* LiF, external pressure of 5 GPa: r2SCAN a-axis lattice constant 3.907 Å, crystallographic density Dx 2.889 g/cm^3, average distance from each atom to its closest neighbor 1.953 Å, shortest Li–neighbor distance in the first coordination shell 1.953 Å, first-shell Li bond distance (max.) 1.953 Å, dilatation ΔV/V -5.325 %; vs experiment: LiF (Fm-3m) at ambient pressure: a = 4.026 Å, density = 2.6 g/cm³ (single crystal, 293 K)
* PbSiGe₂ (P3m1, #156), (112̄0)-plane biaxial strain: -2%: PBEsol a-axis lattice constant 4.114 Å, unit-cell parameter c 13.59 Å, crystallographic density Dx 6.226 g/cm^3, average distance from each atom to its closest neighbor 2.478 Å, shortest Pb–neighbor distance in the first coordination shell 2.597 Å, first-shell Pb bond distance (max.) 2.693 Å
* one-dimensional long-period superstructure PdCu₃ (P4/mmm, #123): PBE a-axis lattice constant 3.734 Å, unit-cell parameter c 25.89 Å, crystallographic density Dx 9.568 g/cm^3, average distance from each atom to its closest neighbor 2.626 Å, shortest Pd nearest-neighbor distance 2.622 Å
* CaSrTi₂O₆ (Pmm2, #25): PBE a-axis lattice constant 3.878 Å, unit-cell parameter b 7.755 Å, unit-cell parameter c 4.078 Å, crystallographic density Dx 4.324 g/cm^3, average distance from each atom to its closest neighbor 2.013 Å, shortest O–neighbor distance in the first coordination shell 1.807 Å
* Hf₅CN₄ (R3̄m, #166), under uniaxial strain of +2% in the [0001] direction: PBEsol a-axis lattice constant 3.179 Å, unit-cell parameter c 39.79 Å, crystallographic density Dx 13.74 g/cm^3, average distance from each atom to its closest neighbor 2.255 Å, shortest C–neighbor distance in the first coordination shell 2.259 Å, first-shell C bond distance (max.) 2.259 Å
* MoC (P3m1, #156): LDA a-axis lattice constant 3.505 Å, unit-cell parameter c 21.51 Å, crystallographic density Dx 7.832 g/cm^3, average distance from each atom to its closest neighbor 2.027 Å, shortest C–neighbor distance in the first coordination shell 2.024 Å, first-shell C bond distance (max.) 2.190 Å; vs experiment: MoC (phase not stated): density = 8.78 g/cm³ (293 K, theoretical, from lattice parameters)
* CdHgS2 (P-4m2): PBEsol a-axis lattice constant 4.151 Å, unit-cell parameter c 5.841 Å, crystallographic density Dx 6.223 g/cm^3, average distance from each atom to its closest neighbor 2.532 Å
* VCoNiSi (I-4m2), at 16 GPa: PBE a-axis lattice constant 4.103 Å, unit-cell parameter c 5.105 Å, crystallographic density Dx 7.598 g/cm^3, average distance from each atom to its closest neighbor 2.416 Å, Co-site bond length averaged over the 14 nearest neighbours 2.574 Å
* ordered Ta₀.₅Nb₀.₅N (Pmm2, #25), external pressure of 15 GPa: LDA a-axis lattice constant 2.820 Å, unit-cell parameter b 2.879 Å, unit-cell parameter c 4.983 Å, crystallographic density Dx 12.39 g/cm^3, average distance from each atom to its closest neighbor 2.173 Å, shortest N–neighbor distance in the first coordination shell 2.166 Å
* InGaAlN₃ (Cm, #8), (001)-plane biaxial strain: +1.5%: PBEsol a-axis lattice constant 12.30 Å, unit-cell parameter b 3.313 Å, unit-cell parameter c 7.693 Å, crystallographic density Dx 5.578 g/cm^3, average distance from each atom to its closest neighbor 1.952 Å, shortest N–neighbor distance in the first coordination shell 1.881 Å
* SnGeO4, sheet: PBEsol a-axis lattice constant 3.031 Å, unit-cell parameter b 5.259 Å, average distance from each atom to its closest neighbor 1.963 Å, out-of-plane distance between the outermost atoms 1.997 Å, shortest Sn–neighbor distance in the first coordination shell 2.065 Å, first-shell Sn bond distance (max.) 2.087 Å
* RhSbCo2O6 (R3): PBE+U a-axis lattice constant 5.252 Å, unit-cell parameter c 13.88 Å